Calculated properties

compound  system  method  remark  peak cross-section of the O K-edge absorption (1st of 3 peaks) [Mb]  peak cross-section of the O K-edge absorption (2nd of 3 peaks) [Mb]  peak cross-section of the O K-edge absorption (3rd of 3 peaks) [Mb]
low-density amorphous InGaZnO4 (5.53 g/cm³)  O atom (of a hydroxyl; neighbours Ga at 1.98 Å (which has 5 O), Zn at 2.04 Å (5 O), Ga at 2.26 Å (5 O); H at 0.967 Å; 0.97 Å from the defect) at interstitial H (charge +1; as a hydroxyl; nearest metals Zn at 2.4 Å, Ga at 2.6 Å, Ga at 2.6 Å, In at 3.1 Å and Zn at 3.2 Å), 1 eV broadening, energy scale calibrated to ZnO's measured peak  LAK with a full core hole on r²SCAN geometries  not checked against measurements; a learned potential made the glass  1.30  0.86  0.40